Simulation summary

Calculations on an O atom (bonded to H and P; accepting an H bond from O, donating an H bond to O; one of 2 alike) of intact adsorbed BuPO3H2 on dried non-crystalline SiO₂ with strained, surface-exposed Si and free OH at an areal density of 1.4 nm⁻² (adsorption density 0.69 nm⁻²) with PBEsol ΔSCF on r2SCAN+rVV10 geometries (remark: its lab check passed, but had no case like this; one small patch, and a learned potential made the glass; the surface is metastable, as it has a lower form; at best metastable, as a reacted form is lower) yield a core-level O 1s binding energy (from the vacuum level of the adsorbate-free surface, calibrated to one measured line) of 539.40 eV and a core-level O 1s binding-energy shift (relative to the substrate's own line) of 1.22 eV.